First-principles data

ωB97M-V//ωB97X-D3(BJ) run on gaseous MoH5⁻, triplet, anion of: molybdenum pentahydride (remark: the singlet is spin-contaminated, so the true gap is probably about twice this) finished: singlet–triplet electronic energy gap (ES − ET) = 0.29 eV
r2SCAN run on amorphous In-Ga-Zn oxide (In:Ga:Zn = 2:1:1), O atom (bonded to 2 In and 1 Ga; 3.55 Å from the defect) at an O vacancy holding one H (charge +1; as H on metal; the missing O was bonded to 4 In; nearest metals In at 2.0 Å, In at 2.3 Å, In at 2.5 Å, In at 2.7 Å and In at 3.6 Å) (remark: such values missed their lab check; a learned potential made the glass) finished: nuclear quadrupole coupling constant C_Q of ¹⁷O = 4.72 MHz, asymmetry parameter of the nuclear quadrupole interaction = 0.36